DFT results

At the a collision-limit estimate on r²SCAN-D4//PBE0-D3(BJ) level, the gas-phase reaction Zr(NMe2)3(SMe) → Zr(NMe2)3 + SMe (remark: not checked against measurements) shows a log10 of an upper bound on the high-pressure rate constant in s⁻¹ (200 °C) of -21.4, a log10 of an upper bound on the high-pressure rate constant in s⁻¹ (300 °C) of -14.4 and a log10 of an upper bound on the high-pressure rate constant in s⁻¹ (400 °C) of -9.5.
At the r²SCAN+rVV10 on rescaled rev-vdW-DF2 geometries level, one Si dopant at a first-layer Nb lattice site of the Nb(110) slab (remark: the same calculation in rev-vdW-DF2 missed its lab check on pure metals) shows a substitution energy (Si taken from solid Si, Nb returned to solid Nb) of -1.51 eV and a segregation energy (from the like site 4.6 Å deep, negative if this site is favored) of -0.26 eV.
According to DD-PBE0 on HSE06 geometries, a Zn–H defect pair (Zn_In–H_i) in bixbyite indium(III) oxide (charge +1, spin 1/2, on the In site with 6 O at a mean 2.19 Å, about C1 symmetry) has a net spin on all the H atoms of 0.00 electrons, a net spin on all the In atoms of -0.02 electrons, a net spin on all the O atoms of 1.02 electrons and a net spin on all the Zn atoms of 0.00 electrons.
According to scalar-relativistic LDA, a pair of neutral Rb atoms in vacuum (lowest electronic state found, relative to the separate atoms) (remark: not checked against measurements) has an interaction energy (0.7 Å apart) of 685.7 eV, an interaction energy (0.8 Å apart) of 432.5 eV, an interaction energy (0.9 Å apart) of 287.2 eV, an interaction energy (1 Å apart) of 196.1 eV, an interaction energy (1.1 Å apart) of 136.0 eV and an interaction energy (1.2 Å apart) of 96.12 eV.
According to ωB97M-V//r²SCAN+rVV10, the reaction O-[C4H12NSi]* + Hf(MeCp)2Me2 → O-Hf(MeCp)2Me* + [C4H12NSi]Me (Hf(MeCp)2Me2 = dimethylbis(methylcyclopentadienyl)hafnium) at a full inhibitor layer of bis(dimethylamino)dimethylsilane (bound by SiMe2(NMe2)2 + H* → SiC4H12N* + C2H7N; 1.7 per nm²), less one molecule per cell, on a-HfO2 with an OH site density of 6.7 sites/nm² (1.19 nm² cell) (remark: not checked against measurements; an unconfirmed saddle; one patch of a glass that a learned potential made; other bonds change too) has a transition-state energy (relative to the separated reactants) of 1.49 eV and an activation barrier (from the adsorbed state) of 2.93 eV.
At the HSE06 (partly with r²SCAN force constants) + T-matrix and Boltzmann transport level, As on the B site (As_B) in BN (boron nitride) (F-43m, #216) (neutral, 1e20 defects/cm³) (remark: the same calculation in r2SCAN missed its lab check; from a small supercell, whose images affect the defect strongly) shows a lattice thermal conductivity at 300 K (free paths limited by boundaries to 20 nm) of 51.2 W/(m K), a lattice thermal conductivity at 300 K (free paths limited by boundaries to 100 nm) of 107 W/(m K) and a lattice thermal conductivity at 300 K (free paths limited by boundaries to 1000 nm) of 167 W/(m K).
At the a collision-limit estimate on r²SCAN-D4//PBE0-D3(BJ) level, the gas-phase reaction [Sr(NMe2)2]2 → 2 Sr(NMe2)2 (remark: not checked against measurements) shows a log10 of an upper bound on the high-pressure rate constant in s⁻¹ (200 °C) of -8.7, a log10 of an upper bound on the high-pressure rate constant in s⁻¹ (300 °C) of -3.9 and a log10 of an upper bound on the high-pressure rate constant in s⁻¹ (400 °C) of -0.5.
According to HSE06-D3(BJ)//r²SCAN+rVV10, the reaction PH2(tBu) → C4H10P* + H* (by P-H scission, with the H going to the surface's O; PH2(tBu) = (tert-butyl)phosphine) on a-Al2O3 with an OH site density of 7.2 sites/nm² (1.11 nm² cell) (remark: r2SCAN+rVV10 missed its lab check on barriers; a lower path may exist; one patch of a glass that a learned potential made; the slab has a lower form) has an activation barrier (from the adsorbed state) of 1.77 eV and a transition-state energy (relative to the separated reactants) of 0.70 eV.
At the HSE06 on r²SCAN geometries level, an O atom (bonded to 3 In and 1 Zn at 1.99 to 2.28 Å) in amorphous In-Ga-Zn oxide (In:Ga:Zn = 2:1:1) (defect-free, quenched sample 6) (remark: such values missed their lab check; a learned potential made the glass) shows a quadrupole coupling C_Q of ¹⁷O of -2.36 MHz.
At the r2SCAN level, O at the symmetric [1-100] tilt grain boundary with (11-21) boundary plane in hcp Ru (one solute atom per 0.84 nm²) (remark: not checked against measurements; the host has moments that may be an artifact) shows a free-surface segregation energy from an interstitial site in bulk Ru (negative if bound) (solute left where the cleavage finds it) of -4.22 eV.
At the LC-ωPBE-D3(BJ)/SMD//B3LYP-D4 level, the aqueous cleavage of the Si-O bond of Si(OH)2-O in the ring Si(OH)2O(SiH2O)3 (a cluster model of SiO2) by HF (3 further explicit waters, etchant at 1 mol/L, associative path) (remark: this method missed its lab check) shows a Gibbs energy of the product complex relative to the separated reactants (25 °C) of 15.1 kJ/mol.
According to CCSD(T)//ωB97X-D3(BJ), gaseous Ru(CO) (name: carbonylruthenium) (remark: not checked against measurements; spin-contaminated) has an adiabatic electron affinity of 1.33 eV and an anion vertical detachment energy of 1.36 eV.
According to PBEsol, a foreign Cd atom on the (111) crystal face of Pd (palladium) (Fm-3m, #225) (unreconstructed, with the A step (close-packed, with a square microfacet), on the vicinal (557) surface with terraces 13.4 Å wide, one Cd per 8.2 Å of step, with Cd attached to the step as an adatom) (remark: converged only to about 0.04 eV) has a change in the work function from the clean surface's of -0.22 eV.
According to HISS, V_O + H near the interface of a-HfO2 on a-InGaZnO4 (1.0 Å into the amorphous InGaZnO4 from interface 1) (remark: one site in one model; one charge is only metastable; the glass itself may hold the carrier; the same calculation in HSE06 missed its lab check) has a transition level above valence band of amorphous InGaZnO4 (0/-1) of 3.62 eV.
According to r²SCAN+rVV10, wurtzite ZnO with Na on 4.17% of the cation sites and B on 4.17% of the cation sites (stress-free, one quasi-random Zn44Na2B2O48 cell) has a density of 5.595 g/cm³, an effective polar phonon frequency (perpendicular to c) of 401 cm-1 and an effective polar phonon frequency (along c) of 390 cm-1.
At the r²SCAN+rVV10 level, polar orthorhombic (Pca21) HfO2 with Be on 3.12% of the cation sites and compensating vacancies on 1.56% of the O sites ((111) film at +2% biaxial strain, one quasi-random Hf31BeO63 cell, single domain, axis 1 the long one and 3 along the polarization as counted from fluorite) shows a clamped-ion piezoelectric constant e33 of 0.55 C/m², an internal-strain part of the piezoelectric constant e33 of -2.29 C/m² and a clamped-ion elastic constant C33 of 440 GPa.